DFT results

We ran r²SCAN+SOC on InGa4As3NSb [Cm] (remark: doubtful: it includes the strain energy of another functional's geometry) and found that its E$_{form}$ is -0.29 eV per atom.

When LaCoP [I4$_1$md, No. 109] (-0.8% (001) biaxial strain) is calculated with HSE, the lowest optical phonon frequency at Γ (imaginary shown as negative) is 83.57 cm-1.

We ran PET-MAD-S 1.6+D3(BJ) (machine-learned potential) on Te2Se [R3m] (at 1.5 GPa) and found that its cell volume per atom is 29.3 Å³ per atom.

We ran GGA-PBEsol on gadolinium pyrosilicate (Gd$_2$Si$_2$O$_7$) [C2/m, No. 12] (-0.75% (100) biaxial strain) and found that its lattice parameter along the a axis is 6.982 Å, its b is 9.016 Å, its c is 4.714 Å, its mass density is 5.506 g cm⁻³, its average nearest-neighbor distance is 1.750 Å and its min. O–1NN distance is 1.628 Å. As measured, unstrained Gd2Si2O7 (phase not stated) has a density of 5.34 g/cm³.